Computed values

Calculations on BaSrMg2Ag2 in Fmm2 with PET-OMat-S (machine-learned potential) yield a mean atomic volume of 30 A^3/atom.

With GGA-PBEsol, we obtain for MgCu2SnSe4 (magnesium copper tin selenide) in Pmn21 a mean atomic volume of 24 A^3/atom.